DFT results

| Compound | Symmetry | Method | Calculated band gap [eV] |
|---|---|---|---|
| monoclinic Zr2Sc4Si6O19N2 | C2/m | DFT-HSE06 | 4.1 |
| hexagonal Be4TeO7 | P6_3mc | HSEsol | 4.9 |
| rhombohedral Cm2Fe3Ge | R-3m | DFT-r2SCAN | 0.0 |
| ZnTiMoO6 | Pbcn | evGW0 | 4.3 |